{"compound": "cristobalite-like GeSe2", "space_group": "I-42d", "system": "interstitial H", "method": "DFT-HSE06", "shortest H–Se bond length, q = +1 [Å]": 1.49, "shortest H–Se bond length, q = -1 [Å]": 1.51}